Calculated properties

Ca2MgAs2 (space group Cmc21), electrons by HSE06 with spin–orbit coupling → absolute Seebeck coefficient S(T = 600 K) at doping level N = 1e+18 cm⁻³ -493 μV K⁻¹, absolute Seebeck coefficient S(T = 600 K) at doping level N = 1e+19 cm⁻³ -297 μV K⁻¹, absolute Seebeck coefficient S(T = 600 K) at doping level N = 1e+20 cm⁻³ -126 μV K⁻¹, absolute Seebeck coefficient S(T = 600 K) at doping level N = 1e+21 cm⁻³ -57 μV K⁻¹
pyrite-type SiP2 (space group Pa-3) by r2SCAN → phonon energy at 50% accumulation of the 77 K electrical resistivity 22 meV
hexagonal Sr4Mg3F14 (space group P-62m, no. 189), electron carriers by r2SCAN with spin–orbit coupling → absolute Seebeck coefficient S(T = 300 K) at doping level N = 1e+18 cm⁻³ -414 μV K⁻¹, absolute Seebeck coefficient S(T = 300 K) at doping level N = 1e+19 cm⁻³ -223 μV K⁻¹, absolute Seebeck coefficient S(T = 300 K) at doping level N = 1e+20 cm⁻³ -74 μV K⁻¹
tetragonal yttrium dicarbide by r2SCAN → average vibrational frequency of the yttrium atoms 145 1/cm, average vibrational frequency of the carbon atoms 582 1/cm
Na2Te2O5 (space group C2/c) by r2SCAN → conduction-band Fröhlich electron–phonon coupling constant 4.77, stabilisation energy of the electron polaron 230 meV, αh 4.93, h⁺ polaron binding energy 250 meV, mean LO phonon frequency ωLO 45 meV
orthorhombic potassium permanganate (space group Pnma, no. 62) by r2SCAN (remark: has imaginary modes) → ion-clamped dielectric constant 2.85, RI 1.69, optical birefringence 0.039, normal-incidence reflectance below the band gap 0.065, electronic polarisability 8.55 Å³ per formula unit, max. polar LO freq. 1033 1/cm [experiment: refractive index 1.59 (orthorhombic, at 589 nm, 298 K, anisotropic crystal)]
Ba3Mg2As4 (space group C2/m) by r2SCAN+rVV10 → average on-site harmonic force constant for barium 62 N/m, average on-site harmonic force constant for magnesium 82 N/m, average on-site harmonic force constant for arsenic 87 N/m
tetragonal Cs2MgH4 (space group I4/mmm, no. 139), electron carriers by HSE06 with spin–orbit coupling → absolute Seebeck coefficient S(T = 900 K) at doping level N = 1e+18 cm⁻³ -675 μV K⁻¹, absolute Seebeck coefficient S(T = 900 K) at doping level N = 1e+19 cm⁻³ -478 μV K⁻¹, absolute Seebeck coefficient S(T = 900 K) at doping level N = 1e+20 cm⁻³ -286 μV K⁻¹, absolute Seebeck coefficient S(T = 900 K) at doping level N = 1e+21 cm⁻³ -126 μV K⁻¹
MgGa4O7 (space group C2/c), at 300 K by r2SCAN → median group velocity vg of the heat carriers in the most thermally resistive direction 1.9 km s⁻¹, median heat-carrier lifetime in the least thermally conductive direction 14 ps
LaSc3S6 (space group P21/m) by r2SCAN with spin–orbit coupling (remark: The undoped crystal's own electrons and holes change the coefficient by 10 μV/K or more up to 10¹⁸ per cm³ at 900 K, and the second set's often at heavier doping and lower temperature too. Those values hang on the gap, and on giving electrons and holes the same relaxation time. r2SCAN usually makes a gap too narrow. HSE06 gives these bands a gap of 1.45 eV) → equilibrium electron-hole pair density of the undoped crystal at 600 K 4.9e+15 cm^-3, equilibrium electron-hole pair density of the undoped crystal at 900 K 2.1e+17 cm^-3
trigonal Mn2PS6 (space group P-31m, no. 162) by r2SCAN+rVV10 → vibrational free energy F_vib at T = 50 K 50 meV/atom, vibrational free energy F_vib at T = 100 K 48 meV/atom, vibrational free energy F_vib at T = 200 K 39 meV/atom, vibrational free energy F_vib at T = 298 K 20 meV/atom, vibrational free energy F_vib at T = 600 K -77 meV/atom, vibrational free energy F_vib at T = 1000 K -264 meV/atom
triclinic BiInTa2O8 (space group P-1, no. 2), temp. 600 K by r2SCAN → ω at 50% κph accumulation (100 nm grains) 68 1/cm, ω at 90% κph accumulation (100 nm grains) 438 1/cm
orthorhombic DySBr (space group Pmmn, no. 59) by r2SCAN+rVV10 → per-axis rms displacement of Dy atoms from equilibrium at 298 K 0.107 Å, per-axis rms displacement of S atoms from equilibrium at 298 K 0.107 Å, per-axis rms displacement of Br atoms from equilibrium at 298 K 0.147 Å
tetragonal CaZn11 (space group I4_1/amd, no. 141) by r2SCAN → average on-site harmonic force constant for calcium 59 N/m, average on-site harmonic force constant for zinc 84 N/m
tetragonal Y2Cr2O7 (space group I4_1/a, no. 88) by r2SCAN+U (remark: without LO-TO splitting) → highest Γ-point phonon frequency 710 1/cm
orthorhombic Sr2CaWN4 (space group Pmn2_1, no. 31) by r2SCAN → peak center of the strongest Raman line 419 1/cm, percent area of the most intense Raman band 13, differential Raman cross section per unit volume of the strongest line 110 ×10⁻⁹ per cm per sr, Raman scattering efficiency integrated over the whole spectrum 860 ×10⁻⁹ per cm per sr, isotropic average of the electronic dielectric tensor 4.63